## Ba1 H4 Zn1 (P2₁/m, No. 11)
r2SCAN results
calculated bandgap energy: 3.08 eV

## Cl6 Li1 Mn2 Na1 (P2₁2₁2, No. 18)
HSE06 results
calculated bandgap energy: 5.33 eV

## Ba5MoSi2O12 (C2)
HSE06 results
calculated bandgap energy: 4.05 eV

## Be1 Ca2 N4 W1 (I4̄, No. 82)
HSE06 results
calculated bandgap energy: 3.83 eV

## Al1 Cr1 O6 V2 (R3, No. 146)
r2SCAN+U results
calculated bandgap energy: 1.45 eV

## Ba2 H1 Sb1 (P4/nmm, No. 129)
HSE06 results
calculated bandgap energy: 1.19 eV

## K1 S2 Sc1 (R3̄m, No. 166)
HSE06 results
calculated bandgap energy: 2.79 eV

## Al1 O4 Ru1 (I4₁md, No. 109)
HSE06 results
calculated bandgap energy: 1.48 eV